Simulation summary

compound, case, theory, remark, result
"dehydrated a-SiO2 (1.4 free OH nm⁻², strained and exposed Si)", "bis(ethylcyclopentadienyl)ruthenium adsorbed on a full inhibitor layer of (dimethylamino)trimethylsilane (bound by SiMe3(NMe2) → SiC3H9* + C2H6N*; 0.7 per nm²), supercell area of 1.45 nm²", r2SCAN+rVV10, not checked against measurements; one patch of a glass that a learned potential made; the slab has a lower form, molecular adsorption energy (negative if bound) -1.05 eV
"aminated (001) surface of monoclinic HfO2 with bridging NH2 and OH densities of 3.8 and 3.8 nm⁻², respectively", "reaction C4H9S* → C4H8 + S* + H* at a full inhibitor layer of butanethiol (bound by BuSH + NH2* → C4H9S* + NH3; 3.8 per nm²), supercell area of 1.06 nm²", HSE06-D3(BJ)//r2SCAN+rVV10, r2SCAN+rVV10 missed its lab check on layers' densities and losses; other bonds change too; the slab has a lower form, reaction energy before product desorption 1.73 eV; ΔE_r (gaseous product desorbed) 2.26 eV; energy cost of desorbing the volatile by-product 0.53 eV
bare (0001) face of ruthenium, "reaction [C8H18O3P]H* + Ru(EtCp)2 → [C8H18O3P]Ru(EtCp)* + EtCpH (Ru(EtCp)2 = bis(ethylcyclopentadienyl)ruthenium) at a full inhibitor layer of octylphosphonic acid (bound by OctPO3H2 → PC8H18O3* + ½ H2; 5.7 per nm²), supercell area of 1.57 nm²", r2SCAN+rVV10, "not checked against measurements; a lower path may exist; an inhibitor lifts off the surface, over an unknown barrier; from a constrained structure, not a true saddle", "apparent barrier (transition state vs. separated reactants) 11.12 eV; E_TS − E_IS, with the adsorbed state as initial state (IS) 11.58 eV"
bare TiN(100), "reaction [C3H3N2]* + Ru(tmm)(CO)3 → [C3H3N2]Ru(tmm)(CO)2* + CO (Ru(tmm)(CO)3 = tricarbonyl(trimethylenemethane)ruthenium) at a full inhibitor layer of imidazole (bound by imidazole → C3H3N2* + ½ H2; 3.9 per nm²), less one molecule per cell,, 1.78 nm² cell, gas at 10 Pa", transition-state theory on r2SCAN+rVV10, not checked against measurements; an unconfirmed saddle; with estimated vibrations, "Arrhenius activation energy of the reaction from the adsorbed state at 250 °C 1.37 eV; log10 of the prefactor of the reaction from the adsorbed state in s⁻¹ at 250 °C 13.1; log10 k_fwd (k_fwd in s⁻¹, adsorbed reactant) at 250 °C -0.1; lg(k_rev/s⁻¹), T = 250 °C 7.7; log10 of the reaction probability per impingement at T = 250 °C -6.9"
bare W(110), "reaction LaCp3 → C15H14La* + H* (by C-H scission; LaCp3 = tris(cyclopentadienyl)lanthanum) at a full inhibitor layer of butanethiol (bound by BuSH → C4H9S* + ½ H2; 6.1 per nm²), 1.48 nm² cell", rev-vdW-DF2//r2SCAN+rVV10, "not checked against measurements; from a constrained structure, not a true saddle; the inhibitors move aside, over an unknown barrier", "apparent barrier (transition state vs. separated reactants) 7.12 eV; E_TS − E_IS, with the adsorbed state as initial state (IS) 7.66 eV; TS energy on the inhibited surface relative to that on the uninhibited surface, each at its best site 10.08 eV"